Calculated properties

perovskite-phase SrZrO$_{3}$, (110)-oriented film under +2% biaxial strain, Pnma phase
functional: r2SCAN+rVV10
remark: not checked against measurements
normalised weight w_O at the valence band edge: 0.96
fractional contribution of zirconium to the conduction band edge: 0.85
fractional contribution of strontium to the conduction band edge: 0.11

rutile TiO$_{2}$ supercell (8 formula units) containing 1 oxygen vacancy and 2 Al substituting for Ti, one SQS supercell relaxed to zero stress, Cm symmetry
functional: r2SCAN+rVV10
remark: not checked against measurements
normalised weight w_O at the valence band edge: 0.98
fractional contribution of titanium to the conduction band edge: 0.96